Relaxed structures from a DFT study of these cases:
- a Ga vacancy with added 2 H near the interface of pseudomorphic Al0.25Ga0.75N on GaN(0001)
- a Ga vacancy near the interface of pseudomorphic Al0.25Ga0.75N on GaN(0001)

They can include metastable forms and reference structures, such as a clean host or a free molecule. Learned potentials proposed many of the starting structures, and made any amorphous part.

A periodic cell (Al20Ga139H2N160, charge -1), relaxed in r2SCAN:
321
Lattice="12.7344 0 0 0 11.0283 0 0 0 25.7721" pbc="T T T"
N -0.001 1.843 0.712
N 3.183 1.841 0.666
N 6.366 1.843 0.711
N 9.55 1.841 0.666
N 1.589 4.597 0.712
N 4.776 4.597 0.712
N 7.956 4.597 0.711
N 11.143 4.597 0.712
N -0.001 7.355 0.667
N 3.183 7.357 0.712
N 6.366 7.355 0.666
N 9.55 7.357 0.711
N 1.593 10.111 0.712
N 4.772 10.111 0.711
N 7.96 10.112 0.711
N 11.14 10.111 0.711
Ga 1.596 0.924 1.336
Ga 4.769 0.925 1.335
Ga 7.963 0.925 1.335
Ga 11.136 0.925 1.335
Ga -0.001 3.679 1.347
Ga 3.183 3.673 1.336
Ga 6.366 3.679 1.347
Ga 9.55 3.673 1.335
Ga 1.586 6.439 1.336
Ga 4.779 6.439 1.335
Ga 7.953 6.439 1.335
Ga 11.146 6.439 1.335
Ga -0.001 9.187 1.335
Ga 3.183 9.193 1.347
Ga 6.366 9.187 1.335
Ga 9.55 9.193 1.346
N 1.592 0.921 3.292
N 4.772 0.921 3.291
N 7.96 0.921 3.291
N 11.14 0.921 3.292
N -0.001 3.677 3.299
N 3.182 3.675 3.292
N 6.366 3.677 3.299
N 9.55 3.675 3.291
N 1.589 6.435 3.292
N 4.776 6.435 3.291
N 7.956 6.435 3.291
N 11.143 6.435 3.291
N -0.001 9.189 3.292
N 3.182 9.191 3.299
N 6.366 9.189 3.291
N 9.55 9.191 3.298
Ga -0.001 1.838 3.931
Ga 3.182 1.839 3.935
Ga 6.366 1.838 3.931
Ga 9.55 1.839 3.934
Ga 1.591 4.596 3.931
Ga 4.774 4.596 3.931
Ga 7.959 4.596 3.93
Ga 11.141 4.596 3.931
Ga -0.001 7.353 3.934
Ga 3.182 7.352 3.931
Ga 6.366 7.353 3.933
Ga 9.55 7.352 3.93
Ga 1.59 10.111 3.931
Ga 4.775 10.111 3.931
Ga 7.957 10.111 3.93
Ga 11.142 10.111 3.931
N -0.001 1.837 5.885
N 3.182 1.837 5.886
N 6.366 1.837 5.884
N 9.55 1.837 5.886
N 1.591 4.595 5.884
N 4.774 4.594 5.884
N 7.958 4.594 5.883
N 11.141 4.594 5.884
N -0.001 7.352 5.886
N 3.182 7.351 5.884
N 6.366 7.352 5.885
N 9.55 7.351 5.883
N 1.59 10.109 5.885
N 4.774 10.109 5.884
N 7.958 10.108 5.883
N 11.142 10.109 5.884
Ga 1.59 0.918 6.527
Ga 4.774 0.918 6.526
Ga 7.957 0.917 6.525
Ga 11.142 0.917 6.526
Ga -0.001 3.675 6.526
Ga 3.182 3.675 6.526
Ga 6.366 3.675 6.525
Ga 9.55 3.676 6.526
Ga 1.591 6.432 6.526
Ga 4.774 6.433 6.525
Ga 7.958 6.432 6.525
Ga 11.141 6.433 6.525
Ga -0.001 9.19 6.527
Ga 3.182 9.189 6.526
Ga 6.366 9.19 6.525
Ga 9.55 9.189 6.525
N 1.59 0.916 8.478
N 4.774 0.916 8.476
N 7.958 0.916 8.474
N 11.142 0.916 8.476
N -0.001 3.673 8.478
N 3.181 3.673 8.476
N 6.366 3.673 8.477
N 9.55 3.674 8.476
N 1.59 6.431 8.476
N 4.774 6.431 8.474
N 7.958 6.431 8.473
N 11.142 6.431 8.474
N -0.001 9.188 8.477
N 3.182 9.188 8.478
N 6.366 9.188 8.474
N 9.55 9.188 8.476
Ga 3.183 1.835 9.119
Ga 6.366 1.833 9.119
Ga 9.55 1.834 9.117
Ga 12.733 1.834 9.122
Ga 1.592 4.594 9.121
Ga 4.772 4.594 9.118
Ga 7.959 4.595 9.121
Ga 11.141 4.595 9.12
Ga 3.183 7.348 9.122
Ga 6.367 7.35 9.118
Ga 9.549 7.348 9.121
Ga 12.732 7.35 9.121
Ga 1.589 10.106 9.124
Ga 4.776 10.106 9.122
Ga 7.957 10.106 9.121
Ga 11.142 10.106 9.123
N -0.001 1.831 11.073
N 3.183 1.834 11.067
N 6.366 1.828 11.068
N 9.55 1.831 11.063
N 1.593 4.593 11.071
N 4.77 4.592 11.065
N 7.96 4.593 11.07
N 11.141 4.594 11.067
N 3.183 7.346 11.07
N 6.367 7.348 11.06
N 9.55 7.346 11.065
N 12.733 7.349 11.066
N 1.589 10.106 11.075
N 4.776 10.105 11.07
N 7.956 10.106 11.067
N 11.144 10.105 11.071
Ga 1.592 0.915 11.719
Ga 4.773 0.912 11.719
Ga 7.96 0.912 11.718
Ga 11.139 0.913 11.719
Ga 3.183 3.672 11.717
Ga 6.362 3.67 11.696
Ga 9.553 3.669 11.709
Ga 12.732 3.674 11.706
Ga 1.589 6.433 11.721
Ga 4.779 6.431 11.72
Ga 7.957 6.437 11.727
Ga 11.138 6.433 11.726
Ga 3.185 9.184 11.712
Ga 6.368 9.181 11.723
Ga 9.548 9.182 11.715
Ga 12.731 9.183 11.722
N -0.001 3.671 13.648
N 6.358 3.665 13.636
N 9.545 9.184 13.645
N 1.621 0.931 13.674
N 4.742 0.929 13.673
N 7.989 0.934 13.672
N 11.111 0.931 13.673
N 3.18 3.635 13.671
N 9.556 3.631 13.66
N 1.56 6.448 13.672
N 4.804 6.442 13.662
N 7.926 6.442 13.668
N 11.172 6.445 13.667
N 12.731 9.15 13.676
N 3.185 9.184 13.653
N 6.371 9.15 13.665
Ga 7.956 4.592 14.242
Al 3.183 1.833 14.28
Ga 6.364 1.832 14.289
Al 9.551 1.833 14.277
Ga 12.732 1.835 14.293
Ga 1.59 4.595 14.291
Ga 4.774 4.597 14.291
Ga 11.142 4.6 14.29
Ga 3.192 7.344 14.306
Al 6.372 7.343 14.337
Al 12.727 7.344 14.289
Ga 1.592 10.1 14.296
Ga 4.784 10.094 14.306
Ga 7.96 10.097 14.299
Ga 11.13 10.095 14.303
Ga 9.535 7.342 14.374
N 3.179 1.843 16.173
N 9.55 1.842 16.171
N 0.003 1.881 16.248
N 6.364 1.873 16.246
N 7.923 4.484 16.197
N 1.559 4.577 16.247
N 4.795 4.575 16.246
N 11.181 4.577 16.246
N 0.02 7.347 16.177
N 6.286 7.381 16.157
N 9.633 7.428 16.248
N 3.164 7.384 16.256
N 1.621 10.093 16.251
N 4.739 10.107 16.256
N 7.991 10.096 16.25
N 11.117 10.115 16.255
H 7.935 5.486 16.415
Ga 1.597 0.922 16.846
Ga 4.766 0.918 16.846
Ga 7.963 0.912 16.844
Ga 11.138 0.926 16.846
Al 0.001 3.683 16.844
Ga 3.179 3.674 16.847
Al 6.335 3.667 16.844
Ga 9.575 3.669 16.843
Ga 1.585 6.441 16.85
Ga 4.815 6.461 16.838
Ga 11.116 6.463 16.838
Ga 6.38 9.124 16.831
Al 3.188 9.186 16.84
Al 9.549 9.153 16.834
Ga 12.725 9.176 16.841
H 7.958 6.575 17.875
N 0 3.681 18.741
N 6.363 3.684 18.736
N 3.182 9.195 18.741
N 9.553 9.206 18.747
N 1.624 0.943 18.809
N 4.74 0.948 18.81
N 7.991 0.947 18.809
N 11.11 0.95 18.811
N 3.181 3.642 18.81
N 9.551 3.645 18.804
N 1.558 6.453 18.816
N 4.799 6.455 18.819
N 11.184 6.454 18.818
N -0.001 9.156 18.81
N 6.364 9.165 18.815
N 7.929 6.473 18.897
Al 3.182 1.843 19.407
Ga 6.366 1.848 19.405
Al 9.55 1.843 19.405
Ga 0 1.851 19.407
Ga 1.585 4.597 19.409
Ga 4.775 4.603 19.407
Ga 7.953 4.583 19.402
Ga 11.15 4.603 19.406
Al 0.002 7.355 19.406
Ga 3.18 7.361 19.405
Al 6.337 7.377 19.412
Ga 9.583 7.384 19.408
Ga 1.596 10.108 19.404
Ga 4.771 10.113 19.4
Ga 7.962 10.11 19.402
Ga 11.137 10.115 19.403
N 3.182 1.843 21.301
N 9.55 1.846 21.299
N 0.001 7.359 21.303
N 6.363 7.359 21.306
N 0 1.882 21.371
N 6.367 1.883 21.369
N 1.558 4.58 21.373
N 4.807 4.58 21.372
N 7.924 4.584 21.364
N 11.174 4.58 21.372
N 3.182 7.396 21.373
N 9.554 7.398 21.376
N 1.624 10.096 21.37
N 4.74 10.098 21.37
N 7.991 10.098 21.372
N 11.11 10.098 21.371
Ga 1.597 0.927 21.968
Ga 4.768 0.928 21.967
Ga 7.964 0.928 21.967
Ga 11.135 0.929 21.968
Ga 3.182 3.673 21.97
Al 6.366 3.683 21.969
Ga 9.549 3.676 21.968
Al 12.733 3.681 21.972
Ga 1.585 6.443 21.969
Ga 4.779 6.442 21.969
Ga 7.953 6.447 21.968
Ga 11.15 6.443 21.969
Ga -0.001 9.189 21.968
Al 3.183 9.196 21.969
Ga 6.366 9.192 21.968
Al 9.551 9.198 21.97
N 1.626 0.943 23.93
N 4.74 0.944 23.929
N 7.993 0.945 23.929
N 11.106 0.944 23.929
N 3.182 3.64 23.931
N 9.549 3.641 23.929
N -0.001 3.68 23.868
N 6.367 3.681 23.866
N 1.556 6.457 23.931
N 4.809 6.457 23.931
N 7.923 6.458 23.929
N 11.177 6.457 23.931
N -0.001 9.154 23.93
N 3.182 9.195 23.866
N 6.366 9.155 23.93
N 9.55 9.196 23.867
Ga -0.001 1.846 24.529
Al 3.183 1.842 24.538
Ga 6.366 1.847 24.528
Al 9.55 1.843 24.537
Ga 1.587 4.597 24.529
Ga 4.778 4.597 24.528
Ga 7.954 4.598 24.529
Ga 11.145 4.597 24.529
Al -0.001 7.356 24.538
Ga 3.182 7.361 24.528
Al 6.366 7.357 24.537
Ga 9.551 7.361 24.527
Ga 1.594 10.111 24.529
Ga 4.771 10.112 24.528
Ga 7.962 10.112 24.528
Ga 11.138 10.112 24.528

A periodic cell (Al20Ga139H2N160, net moment 1 μB), relaxed in r2SCAN:
321
Lattice="12.7344 0 0 0 11.0283 0 0 0 25.7721" pbc="T T T"
N 3.181 1.837 0.669
N 6.365 1.838 0.715
N 9.549 1.836 0.669
N 12.732 1.839 0.713
N 1.587 4.593 0.714
N 4.774 4.593 0.715
N 7.955 4.593 0.714
N 11.142 4.593 0.714
N 3.181 7.353 0.715
N 6.365 7.351 0.669
N 9.548 7.353 0.715
N 12.732 7.351 0.668
N 1.591 10.107 0.714
N 4.771 10.107 0.715
N 7.959 10.107 0.714
N 11.139 10.107 0.713
Ga 1.594 0.921 1.339
Ga 4.767 0.921 1.34
Ga 7.962 0.921 1.34
Ga 11.135 0.921 1.339
Ga 3.181 3.669 1.34
Ga 9.549 3.669 1.339
Ga 1.584 6.435 1.34
Ga 4.778 6.435 1.34
Ga 7.951 6.435 1.34
Ga 11.145 6.435 1.34
Ga 6.365 9.183 1.34
Ga 12.732 9.183 1.339
Ga 6.365 3.675 1.351
Ga 12.732 3.675 1.351
Ga 3.181 9.189 1.351
Ga 9.549 9.189 1.351
N 1.592 0.92 3.294
N 4.772 0.92 3.294
N 7.959 0.92 3.294
N 11.139 0.92 3.294
N 3.182 3.674 3.294
N 6.365 3.676 3.302
N 9.549 3.674 3.294
N 12.732 3.676 3.301
N 1.588 6.434 3.294
N 4.775 6.434 3.295
N 7.955 6.434 3.294
N 11.143 6.434 3.294
N 3.182 9.19 3.302
N 6.365 9.188 3.295
N 9.549 9.19 3.302
N 12.733 9.188 3.294
Ga 3.182 1.838 3.936
Ga 6.366 1.837 3.932
Ga 9.549 1.838 3.935
Ga 12.733 1.837 3.932
Ga 1.591 4.596 3.932
Ga 4.773 4.596 3.932
Ga 7.958 4.596 3.932
Ga 11.14 4.596 3.932
Ga 3.182 7.351 3.932
Ga 6.366 7.352 3.936
Ga 9.549 7.352 3.932
Ga 12.733 7.352 3.936
Ga 1.589 10.11 3.932
Ga 4.775 10.11 3.932
Ga 7.957 10.11 3.933
Ga 11.142 10.11 3.932
N 0 1.839 5.886
N 3.183 1.839 5.888
N 6.366 1.839 5.886
N 9.55 1.84 5.888
N 1.591 4.596 5.886
N 4.774 4.596 5.886
N 7.959 4.597 5.886
N 11.142 4.597 5.886
N -0.001 7.354 5.888
N 3.183 7.353 5.886
N 6.367 7.354 5.888
N 9.55 7.353 5.886
N 1.591 10.111 5.886
N 4.775 10.111 5.887
N 7.958 10.111 5.887
N 11.143 10.111 5.887
Ga 1.591 0.92 6.525
Ga 4.775 0.921 6.524
Ga 7.958 0.921 6.523
Ga 11.142 0.921 6.524
Ga -0.001 3.677 6.524
Ga 3.183 3.678 6.524
Ga 6.367 3.677 6.523
Ga 9.55 3.678 6.523
Ga 1.592 6.434 6.523
Ga 4.774 6.434 6.524
Ga 7.959 6.434 6.524
Ga 11.142 6.434 6.524
Ga 0 9.192 6.523
Ga 3.183 9.192 6.523
Ga 6.366 9.192 6.524
Ga 9.55 9.192 6.524
N 1.592 0.921 8.478
N 4.776 0.922 8.477
N 7.959 0.923 8.476
N 11.143 0.923 8.477
N 0 3.678 8.479
N 3.183 3.678 8.476
N 6.367 3.678 8.478
N 9.55 3.679 8.476
N 1.592 6.435 8.476
N 4.775 6.435 8.477
N 7.96 6.436 8.477
N 11.143 6.436 8.477
N 0.001 9.194 8.477
N 3.184 9.193 8.479
N 6.367 9.194 8.477
N 9.552 9.194 8.48
Ga 0 1.84 9.116
Ga 3.184 1.841 9.114
Ga 6.367 1.84 9.117
Ga 9.55 1.842 9.115
Ga 1.593 4.598 9.116
Ga 4.774 4.596 9.114
Ga 7.96 4.598 9.115
Ga 11.141 4.597 9.114
Ga 0.002 7.355 9.111
Ga 3.184 7.354 9.113
Ga 6.368 7.354 9.112
Ga 9.551 7.354 9.115
Ga 1.591 10.113 9.116
Ga 4.776 10.114 9.114
Ga 7.958 10.115 9.112
Ga 11.145 10.114 9.114
N 0.002 1.839 11.071
N 3.184 1.841 11.066
N 6.368 1.841 11.071
N 9.551 1.844 11.066
N 1.595 4.599 11.071
N 4.773 4.596 11.066
N 7.962 4.601 11.067
N 11.141 4.598 11.068
N 0.005 7.357 11.063
N 3.184 7.354 11.068
N 6.369 7.356 11.065
N 9.554 7.355 11.071
N 1.592 10.114 11.072
N 4.777 10.116 11.069
N 7.958 10.119 11.066
N 11.149 10.117 11.068
Ga 1.594 0.923 11.71
Ga 4.776 0.925 11.712
Ga 7.961 0.928 11.713
Ga 11.14 0.927 11.711
Ga 0 3.679 11.699
Ga 3.185 3.677 11.711
Ga 6.37 3.682 11.705
Ga 9.548 3.681 11.717
Ga 1.593 6.436 11.709
Ga 4.775 6.433 11.699
Ga 7.96 6.434 11.708
Ga 11.151 6.435 11.7
Ga 0.002 9.193 11.709
Ga 3.186 9.193 11.699
Ga 6.369 9.196 11.7
Ga 9.553 9.2 11.689
N 0.001 3.679 13.646
N 6.368 3.686 13.643
N 3.188 9.191 13.648
N 9.555 9.206 13.635
N 1.623 0.938 13.67
N 4.746 0.94 13.672
N 7.99 0.946 13.673
N 11.111 0.945 13.67
N 3.183 3.641 13.671
N 9.55 3.651 13.668
N 4.804 6.448 13.655
N 1.565 6.452 13.668
N 7.938 6.46 13.67
N 11.185 6.453 13.658
N 0.002 9.158 13.669
N 6.371 9.164 13.658
Al 6.372 7.351 14.231
Ga 9.563 7.363 14.234
Ga 0.001 1.842 14.286
Al 3.184 1.839 14.274
Ga 6.368 1.853 14.294
Al 9.55 1.853 14.28
Ga 1.592 4.595 14.286
Ga 4.779 4.594 14.287
Ga 7.956 4.611 14.347
Ga 11.139 4.596 14.285
Al 0.007 7.354 14.268
Ga 3.19 7.351 14.284
Ga 1.596 10.11 14.286
Ga 4.78 10.112 14.285
Ga 7.96 10.118 14.281
Ga 11.146 10.119 14.283
N 6.192 7.451 16.104
N 3.179 1.833 16.169
N 9.559 1.839 16.174
N 0.003 1.872 16.244
N 7.917 4.524 16.24
N 1.557 4.573 16.245
N 4.796 4.568 16.245
N 11.175 4.576 16.243
N 0.007 7.354 16.165
N 3.176 7.382 16.244
N 9.635 7.44 16.194
N 1.625 10.089 16.244
N 4.743 10.092 16.245
N 7.992 10.101 16.243
N 11.118 10.095 16.242
N 6.353 1.868 16.25
H 8.814 6.878 16.426
Ga 1.596 0.92 16.848
Ga 7.964 0.944 16.844
Ga 11.136 0.93 16.847
Ga 3.18 3.663 16.848
Al 6.386 3.695 16.842
Ga 9.515 3.702 16.844
Al 12.73 3.672 16.843
Ga 1.584 6.429 16.847
Ga 11.178 6.419 16.846
Ga 0.003 9.184 16.846
Al 3.185 9.184 16.844
Al 9.552 9.225 16.848
Ga 4.766 0.927 16.85
Ga 4.766 6.406 16.862
Ga 6.38 9.212 16.868
H 7.88 6.315 17.879
N 6.357 3.668 18.746
N 12.73 3.673 18.737
N 3.181 9.185 18.737
N 9.546 9.189 18.735
N 1.621 0.934 18.807
N 4.735 0.933 18.809
N 7.989 0.936 18.807
N 11.109 0.933 18.807
N 3.178 3.634 18.808
N 9.55 3.633 18.813
N 1.553 6.447 18.805
N 4.8 6.445 18.813
N 11.173 6.449 18.8
N 12.732 9.148 18.805
N 6.365 9.153 18.816
N 7.912 6.438 18.895
Al 3.178 1.835 19.412
Ga 6.36 1.838 19.411
Al 9.551 1.834 19.408
Ga 12.732 1.842 19.412
Ga 7.947 4.545 19.431
Ga 1.581 4.586 19.412
Ga 4.777 4.582 19.418
Ga 11.143 4.585 19.412
Al 12.733 7.35 19.41
Ga 3.173 7.355 19.413
Al 6.333 7.362 19.428
Ga 9.566 7.364 19.412
Ga 1.595 10.103 19.411
Ga 4.761 10.107 19.415
Ga 7.963 10.11 19.418
Ga 11.138 10.106 19.412
N 3.179 1.835 21.301
N 9.548 1.834 21.3
N 12.729 7.349 21.298
N 6.361 7.35 21.308
N 6.363 1.871 21.372
N 12.731 1.873 21.37
N 1.555 4.573 21.37
N 4.803 4.572 21.375
N 7.921 4.568 21.383
N 11.172 4.574 21.37
N 3.179 7.387 21.371
N 9.545 7.386 21.365
N 1.621 10.087 21.369
N 4.738 10.086 21.372
N 7.989 10.087 21.373
N 11.106 10.085 21.368
Ga 1.594 0.919 21.974
Ga 4.764 0.92 21.976
Ga 7.963 0.921 21.976
Ga 11.133 0.919 21.974
Ga 3.178 3.665 21.976
Al 6.361 3.669 21.982
Ga 9.55 3.663 21.979
Al 12.731 3.673 21.975
Ga 1.58 6.433 21.975
Ga 4.774 6.432 21.98
Ga 7.948 6.431 21.98
Ga 11.145 6.433 21.975
Al 3.179 9.187 21.977
Ga 6.363 9.182 21.98
Al 9.547 9.187 21.976
Ga 12.731 9.179 21.974
N 1.623 0.937 23.93
N 4.737 0.936 23.932
N 7.991 0.937 23.932
N 11.105 0.936 23.93
N 3.179 3.633 23.932
N 9.549 3.633 23.933
N 6.362 3.672 23.872
N 12.731 3.674 23.867
N 1.553 6.451 23.93
N 4.806 6.451 23.934
N 7.921 6.451 23.932
N 11.173 6.451 23.93
N 6.364 9.148 23.933
N 12.731 9.147 23.93
N 3.18 9.188 23.868
N 9.547 9.187 23.867
Al 3.18 1.836 24.543
Ga 6.364 1.839 24.536
Al 9.548 1.835 24.544
Ga 12.731 1.84 24.534
Ga 1.584 4.59 24.535
Ga 4.775 4.59 24.537
Ga 7.952 4.589 24.535
Ga 11.144 4.591 24.535
Ga 3.179 7.354 24.535
Al 6.364 7.35 24.545
Ga 9.548 7.354 24.536
Al 12.731 7.35 24.543
Ga 1.592 10.105 24.534
Ga 4.767 10.105 24.536
Ga 7.96 10.105 24.535
Ga 11.136 10.104 24.534

A periodic cell (Al20Ga139H2N160, charge +1), relaxed in r2SCAN:
321
Lattice="12.7344 0 0 0 11.0283 0 0 0 25.7721" pbc="T T T"
N 3.181 1.837 0.67
N 6.365 1.839 0.715
N 9.549 1.837 0.67
N 12.732 1.839 0.715
N 1.588 4.593 0.715
N 4.774 4.593 0.716
N 7.955 4.593 0.715
N 11.142 4.594 0.715
N 3.181 7.353 0.715
N 6.365 7.351 0.67
N 9.549 7.353 0.715
N 12.732 7.352 0.669
N 1.591 10.107 0.714
N 4.771 10.107 0.715
N 7.959 10.107 0.715
N 11.139 10.107 0.714
Ga 1.595 0.921 1.338
Ga 4.768 0.921 1.338
Ga 7.963 0.921 1.338
Ga 11.136 0.921 1.338
Ga 3.181 3.669 1.338
Ga 6.365 3.675 1.35
Ga 9.55 3.669 1.338
Ga 12.733 3.675 1.35
Ga 1.585 6.435 1.338
Ga 4.779 6.435 1.338
Ga 7.952 6.435 1.338
Ga 11.146 6.435 1.338
Ga 3.182 9.189 1.35
Ga 6.366 9.184 1.338
Ga 9.55 9.19 1.35
Ga 12.733 9.183 1.338
N 1.591 0.92 3.294
N 4.771 0.92 3.295
N 7.959 0.92 3.294
N 11.139 0.92 3.294
N 3.181 3.674 3.294
N 6.365 3.676 3.301
N 9.549 3.674 3.294
N 12.732 3.676 3.302
N 1.588 6.434 3.294
N 4.775 6.435 3.294
N 7.955 6.435 3.294
N 11.143 6.435 3.294
N 3.181 9.191 3.302
N 6.365 9.189 3.294
N 9.549 9.191 3.302
N 12.732 9.188 3.294
Ga 3.181 1.838 3.934
Ga 6.364 1.837 3.93
Ga 9.548 1.839 3.934
Ga 12.732 1.837 3.931
Ga 1.59 4.596 3.931
Ga 4.772 4.596 3.93
Ga 7.957 4.596 3.93
Ga 11.139 4.596 3.931
Ga 3.181 7.352 3.93
Ga 6.365 7.353 3.933
Ga 9.549 7.352 3.93
Ga 12.732 7.353 3.934
Ga 1.589 10.11 3.931
Ga 4.774 10.11 3.931
Ga 7.956 10.11 3.93
Ga 11.141 10.11 3.931
N 0 1.838 5.886
N 3.183 1.838 5.888
N 6.367 1.838 5.886
N 9.551 1.839 5.887
N 1.592 4.596 5.886
N 4.774 4.596 5.885
N 7.959 4.596 5.885
N 11.142 4.596 5.886
N 0 7.353 5.888
N 3.183 7.353 5.885
N 6.367 7.353 5.887
N 9.551 7.353 5.885
N 1.592 10.111 5.886
N 4.775 10.11 5.886
N 7.959 10.111 5.886
N 11.143 10.111 5.886
Ga 1.592 0.919 6.524
Ga 4.777 0.919 6.523
Ga 7.959 0.92 6.522
Ga 11.144 0.92 6.523
Ga 0.001 3.677 6.523
Ga 3.184 3.677 6.523
Ga 6.368 3.677 6.521
Ga 9.551 3.678 6.522
Ga 1.594 6.433 6.523
Ga 4.776 6.433 6.521
Ga 7.96 6.434 6.521
Ga 11.143 6.434 6.523
Ga 0.002 9.192 6.523
Ga 3.185 9.191 6.523
Ga 6.368 9.191 6.522
Ga 9.552 9.191 6.522
N 1.591 0.92 8.478
N 4.775 0.921 8.477
N 7.958 0.923 8.476
N 11.143 0.922 8.477
N 0.001 3.678 8.479
N 3.182 3.677 8.476
N 6.367 3.678 8.477
N 9.551 3.679 8.476
N 1.593 6.434 8.476
N 4.775 6.435 8.475
N 7.96 6.436 8.474
N 11.143 6.436 8.476
N 0.001 9.193 8.476
N 3.184 9.192 8.479
N 6.367 9.193 8.476
N 9.551 9.193 8.478
Ga 0 1.839 9.116
Ga 3.183 1.84 9.114
Ga 6.366 1.839 9.115
Ga 9.55 1.841 9.113
Ga 1.593 4.597 9.116
Ga 4.772 4.596 9.112
Ga 7.959 4.598 9.112
Ga 11.141 4.597 9.113
Ga 0.002 7.355 9.111
Ga 3.184 7.353 9.114
Ga 6.367 7.353 9.109
Ga 9.551 7.354 9.113
Ga 1.591 10.112 9.117
Ga 4.776 10.112 9.116
Ga 7.957 10.113 9.112
Ga 11.145 10.114 9.113
N 0.002 1.838 11.071
N 3.185 1.839 11.066
N 6.367 1.838 11.07
N 9.551 1.842 11.065
N 1.596 4.598 11.07
N 4.772 4.596 11.063
N 7.962 4.599 11.066
N 11.143 4.597 11.066
N 0.006 7.356 11.062
N 3.185 7.352 11.068
N 6.369 7.354 11.061
N 9.554 7.354 11.069
N 1.593 10.113 11.072
N 4.779 10.113 11.071
N 7.957 10.117 11.066
N 11.15 10.117 11.068
Ga 1.596 0.922 11.712
Ga 4.776 0.922 11.713
Ga 7.961 0.925 11.711
Ga 11.143 0.926 11.71
Ga 0.003 3.678 11.699
Ga 3.186 3.675 11.711
Ga 6.366 3.68 11.697
Ga 9.552 3.68 11.709
Ga 1.595 6.435 11.71
Ga 4.778 6.432 11.704
Ga 7.959 6.436 11.706
Ga 11.153 6.435 11.699
Ga 0.004 9.192 11.709
Ga 3.187 9.191 11.702
Ga 6.371 9.19 11.706
Ga 9.554 9.2 11.688
N 0 3.678 13.645
N 6.363 3.681 13.637
N 3.187 9.19 13.649
N 9.554 9.204 13.633
N 1.622 0.937 13.67
N 4.745 0.937 13.671
N 7.989 0.943 13.671
N 11.111 0.944 13.67
N 3.181 3.638 13.669
N 9.554 3.648 13.662
N 4.805 6.446 13.657
N 1.565 6.452 13.669
N 7.938 6.455 13.668
N 11.185 6.452 13.657
N 0.002 9.158 13.669
N 6.372 9.158 13.661
Ga 9.563 7.362 14.234
Ga 0.001 1.841 14.287
Al 3.183 1.837 14.275
Ga 6.365 1.847 14.29
Al 9.547 1.849 14.275
Ga 1.592 4.596 14.287
Ga 4.774 4.594 14.286
Ga 7.954 4.605 14.308
Ga 11.142 4.597 14.283
Ga 3.192 7.35 14.289
Al 6.366 7.346 14.277
Al 0.007 7.355 14.27
Ga 1.596 10.11 14.287
Ga 4.781 10.106 14.29
Ga 7.958 10.114 14.284
Ga 11.146 10.118 14.282
N 6.254 7.412 16.13
N 3.179 1.834 16.17
N 9.555 1.838 16.172
N 0.003 1.874 16.243
N 6.354 1.864 16.245
N 7.921 4.442 16.203
N 1.558 4.575 16.243
N 4.794 4.573 16.243
N 11.177 4.578 16.241
N 0.004 7.356 16.166
N 3.174 7.382 16.244
N 9.636 7.443 16.192
N 1.625 10.09 16.244
N 4.744 10.092 16.245
N 7.991 10.1 16.242
N 11.118 10.102 16.24
H 8.785 6.93 16.429
Ga 7.959 0.934 16.85
Al 0.002 3.674 16.847
Al 3.187 9.182 16.847
Al 9.554 9.231 16.85
Ga 1.598 0.92 16.852
Ga 4.763 0.921 16.856
Ga 11.145 0.93 16.854
Ga 3.179 3.667 16.852
Al 6.355 3.679 16.851
Ga 9.547 3.691 16.858
Ga 1.588 6.431 16.852
Ga 4.796 6.428 16.854
Ga 11.176 6.423 16.852
Ga 0.006 9.185 16.851
Ga 6.383 9.169 16.859
H 7.851 6.376 17.877
N 6.355 3.671 18.744
N 12.729 3.675 18.738
N 3.18 9.187 18.738
N 9.545 9.191 18.734
N 1.62 0.936 18.807
N 4.735 0.937 18.809
N 7.988 0.939 18.807
N 11.108 0.936 18.807
N 3.177 3.636 18.808
N 9.551 3.636 18.812
N 1.551 6.448 18.806
N 4.797 6.448 18.813
N 11.171 6.451 18.802
N 6.364 9.156 18.814
N 12.73 9.15 18.805
N 7.91 6.441 18.895
Al 3.177 1.837 19.415
Ga 6.359 1.839 19.416
Al 9.549 1.834 19.413
Ga 12.732 1.844 19.416
Ga 1.581 4.589 19.416
Ga 4.771 4.589 19.42
Ga 7.945 4.55 19.431
Ga 11.146 4.588 19.419
Ga 3.173 7.356 19.414
Al 6.327 7.367 19.431
Ga 9.564 7.368 19.416
Al 12.732 7.352 19.413
Ga 1.595 10.105 19.414
Ga 4.762 10.107 19.416
Ga 7.959 10.109 19.418
Ga 11.137 10.107 19.415
N 3.179 1.836 21.302
N 9.547 1.836 21.301
N 6.359 7.352 21.31
N 12.728 7.351 21.299
N 6.362 1.873 21.373
N 12.73 1.875 21.371
N 1.554 4.574 21.371
N 4.803 4.574 21.375
N 7.921 4.57 21.379
N 11.171 4.576 21.373
N 3.177 7.388 21.371
N 9.544 7.388 21.366
N 1.62 10.088 21.37
N 4.737 10.089 21.372
N 7.988 10.089 21.373
N 11.105 10.088 21.369
Ga 1.594 0.921 21.976
Ga 4.763 0.921 21.977
Ga 7.962 0.922 21.977
Ga 11.132 0.921 21.976
Ga 3.178 3.666 21.978
Al 6.36 3.672 21.982
Ga 9.549 3.665 21.98
Al 12.731 3.674 21.978
Ga 1.579 6.435 21.976
Ga 4.773 6.434 21.981
Ga 7.947 6.434 21.98
Ga 11.145 6.436 21.977
Al 3.178 9.188 21.977
Ga 6.362 9.185 21.98
Al 9.546 9.189 21.977
Ga 12.731 9.181 21.976
N 1.623 0.938 23.932
N 4.736 0.938 23.933
N 7.99 0.938 23.933
N 11.104 0.937 23.932
N 3.179 3.634 23.933
N 9.547 3.634 23.934
N 6.362 3.674 23.872
N 12.73 3.675 23.869
N 1.552 6.452 23.932
N 4.805 6.452 23.935
N 7.92 6.452 23.933
N 11.173 6.453 23.932
N 6.363 9.15 23.934
N 12.73 9.149 23.931
N 3.179 9.189 23.869
N 9.547 9.188 23.869
Al 3.179 1.837 24.543
Ga 6.363 1.84 24.535
Al 9.548 1.836 24.544
Ga 12.731 1.841 24.534
Ga 1.584 4.592 24.534
Ga 4.774 4.591 24.535
Ga 7.951 4.591 24.535
Ga 11.143 4.592 24.534
Ga 3.178 7.355 24.534
Al 6.363 7.351 24.544
Ga 9.547 7.356 24.535
Al 12.73 7.351 24.543
Ga 1.592 10.106 24.533
Ga 4.767 10.106 24.535
Ga 7.96 10.106 24.534
Ga 11.136 10.106 24.533
